| Crystal | Space group | System | Theory | Result |
|---|---|---|---|---|
| CuP$_2$ | P2$_1$/c | shear strain of +1.5% between the [010] and [001] directions | PET-OMat-S (machine-learned potential) | energy relative to the unstrained cell 0.730 meV/atom; shear stress 0.941 GPa |
| Pt$_4$Pd$_2$GeSi$_2$ | Immm | uniaxial strain ∥ [010]: +3%, transverse dimensions constant | PET-OMat-S (machine-learned potential) | energy relative to the unstrained cell 9.847 meV/atom; uniaxial stress, positive in tension 6.302 GPa |
| C14 NbFe$_2$ | - | biaxially strained by +2% in the (0001) plane, cell otherwise fixed | PET-OMat-S (machine-learned potential) | energy relative to the unstrained cell 9.124 meV/atom; mean in-plane stress, positive in tension 5.969 GPa |
| InGa2AlO6 | R3 | -3% uniaxial strain along [1-100] | MACE-MPA-0 (machine-learned potential) | energy relative to the unstrained cell 7.458 meV/atom; uniaxial stress, positive in tension -7.776 GPa |